According to rev-vdW-DF2, an adlayer of SiF on Si-terminated TiSi(210) (axes b < c < a) (0.97 nm² cell) has a work function at a coverage of 10.3 per nm² of 6.62 eV, an average net Bader charge on each adsorbate at 10.3 nm^-2 of -0.19 e, a work function at a coverage of 12.3 per nm² of 6.66 eV, an average net Bader charge on each adsorbate at 12.3 nm^-2 of -0.20 e, a work function at a coverage of 13.3 per nm² of 6.71 eV and an average net Bader charge on each adsorbate at 13.3 nm^-2 of -0.19 e. According to r2SCAN+rVV10, initially bare Ni(111), after adsorbing 1.6 Cl per nm² (0.62 nm² cell) (remark: this method missed its lab check on level shifts) has an E_vac − EF of 4.97 eV and a Φ(modified) − Φ(unmodified) of 0.03 eV.